First-principles data

transition-state theory on HSE06-D3(BJ)//r²SCAN+rVV10 (no better than guessing on published processes) predicts that the initial uptake of bis(acetylacetonato)dioxomolybdenum with no inhibitor on Cu2O(100) with 5.6 bridging OH per nm² (a model of copper's native oxide) versus amorphous Si3N4 with 4.3 NH2 and 4.3 NH per nm² (precursor supplied at 10 Pa) (remark: r2SCAN+rVV10 missed its lab check on sticking probabilities; first steps on ideal surfaces, not a film's selectivity; one patch of a glass that a learned potential made; the slab has a lower form; this approach missed its lab check on selectivity; uptake on Si3N4 may be too low; uptake on oxidised Cu may be too high) has a log10 of the uptake rate ratio, surface-oxidized Cu versus Si3N4, 150 °C of 0.0, a log10 of the uptake rate ratio, surface-oxidized Cu versus Si3N4, 250 °C of 0.4 and a log10 of the uptake rate ratio, surface-oxidized Cu versus Si3N4, 350 °C of 1.0.